1. Ag₅F₆Li [P-3m1, #164], -3% equibiaxial strain in (0001): LDA density of states within about 0.4 eV of the Fermi level 0.091 states/eV per atom
2. Ta2NbWRu4 [P4mm], at 8 GPa: GGA-PBEsol computed band gap 0.00 eV
3. FeNiSn₂ [P6/mmm, #191], pressure: 12 GPa: GGA-PBEsol density of states within about 0.4 eV of the Fermi level 0.728 states/eV per atom, spin polarisation near the Fermi level -30.24 %, largest spin moment on one atom 1.497 μB
4. Ga₆InN₈Y [C2/m, #12], pressure: 12 GPa: PET-OMat-S (machine-learned potential) volume 10.4 Å³ per atom